First-principles data

| compound | symmetry | system | functional | remark | result |
|---|---|---|---|---|---|
| Ba₅Ga₂Sb | Fmmm | Sr substitutional on Ba (Sr_Ba) (4-fold site), 1 in every 20 substituted | DFT-HSE06 | - | density of states within about 0.4 eV of the Fermi level 0.746 states/eV per atom |
| RhCo₂Al₄ | R-3m | neutral Co vacancy (V_Co), cell size N_atoms = 28 | BEEF-vdW | - | density of states within about 0.4 eV of the Fermi level 0.497 states/eV per atom |
| Ti₆IrPd | Pm-3 | neutral Pd antisite on the Ti site (Pd_Ti), cell size N_atoms = 32 | DFT-PBEsol | - | density of states within about 0.4 eV of the Fermi level 1.235 states/eV per atom |
| ordered Y₄Ge₂.₅Sn₀.₅ | I-4 | - | DFT-r2SCAN | - | density of states within about 0.4 eV of the Fermi level 0.391 states/eV per atom |
| V₅RuGa₂ | P-4m2 | Fe substitutional on vanadium (Fe_V) (site 1 of 2), 1 in every 20 substituted | DFT (LDA) | - | density of states within about 0.4 eV of the Fermi level 0.943 states/eV per atom |
| B2 YIn | Pm-3m | neutral Y-on-In antisite, 32-atom cell | DFT-PBEsol | - | density of states within about 0.4 eV of the Fermi level 0.762 states/eV per atom |
| TiTaB₃ | Cmcm | - | TM | - | density of states within about 0.4 eV of the Fermi level 0.180 states/eV per atom |
| MgCd₂Y₃PtCu₂ | Amm2 | - | rSCAN | - | density of states within about 0.4 eV of the Fermi level 0.779 states/eV per atom |
| Ag₈P | I4/mmm | neutral P self-interstitial (Pᵢ), cell size N_atoms = 27 | DFT-HSE06 | - | density of states within about 0.4 eV of the Fermi level 0.223 states/eV per atom |
| Hf2CrMn3 | R-3m | - | OFR2 | doubtful | density of states within about 0.4 eV of the Fermi level 0.811 states/eV per atom; spin polarisation near the Fermi level 23.84 %; largest spin moment on one atom 1.430 μB |
| TaSi₂ | P3₂12 | Y substitutional on Ta (Y_Ta), 1 in every 9 substituted | HSEsol+SOC | - | density of states within about 0.4 eV of the Fermi level 0.213 states/eV per atom |
| ZrNi₄P₂ | P4₂/mnm | Nb substitutional on Zr (Nb_Zr), 1 in every 4 substituted | MGGAC | doubtful: the average over energy may be far from the value at the Fermi level itself, and can even change the other way | density of states within about 0.4 eV of the Fermi level 0.693 states/eV per atom |
| Sc₃As₂S | C2/c | - | DFT-r2SCAN | - | density of states within about 0.4 eV of the Fermi level 0.319 states/eV per atom |
| Ba2GaSi3 | Fmmm | neutral Ga interstitial, 24-atom cell | OFR2 | - | density of states within about 0.4 eV of the Fermi level 0.522 states/eV per atom |
| MoAl₅ | R-3c | Cd substitutional on Mo (Cd_Mo), 1 in every 8 substituted | OFR2 | - | density of states within about 0.4 eV of the Fermi level 0.329 states/eV per atom |
| V₃Cr₅ | Im-3m | - | OFR2 | - | density of states within about 0.4 eV of the Fermi level 0.816 states/eV per atom |
| WPdSi | Pnma | - | optB86b-vdW | - | density of states within about 0.4 eV of the Fermi level 0.612 states/eV per atom |
| Co6PdNi | P3m1 | Cu substituting for Co (site 5 of 6), 16.7% Cu | DFT-HSE06 | - | density of states within about 0.4 eV of the Fermi level 0.331 states/eV per atom; spin polarisation near the Fermi level -29.43 %; net spin moment of the cell 11.32 μB; largest spin moment on one atom 2.235 μB |
| MgRh₆SiAs₃ | P-6m2 | - | AM05 | - | density of states within about 0.4 eV of the Fermi level 0.467 states/eV per atom |
| MgZrPtPd | F-43m | - | HSEsol | - | density of states within about 0.4 eV of the Fermi level 0.482 states/eV per atom |
| Ba2GaAl | R3m | - | HISS | - | density of states within about 0.4 eV of the Fermi level 0.588 states/eV per atom |
| NbW₃ | P4₂/mmc | - | DFT-HSE06 | - | density of states within about 0.4 eV of the Fermi level 0.520 states/eV per atom |
| Sc5TeSe5 | P-1 | neutral Se vacancy (site 2 of 3), 33-atom cell | DFT-HSE06 | - | density of states within about 0.4 eV of the Fermi level 0.365 states/eV per atom |
| Ta₂W₃C₅ | P-6m2 | - | vdW-DF3-opt2 | - | density of states within about 0.4 eV of the Fermi level 0.423 states/eV per atom |